- diamond cubic elemental silicon (Fd-3m), pair made of the F interstitial and the vacancy, charge 0, spin 1/2, about Cs symmetry, nucleus: F with 1 Si at 1.64 Å, part of the defect, 2.88 Å from the atom with the most spin: PBEsol on HSE06 geometries net spin on the atom (in its Voronoi cell) 0.030 electrons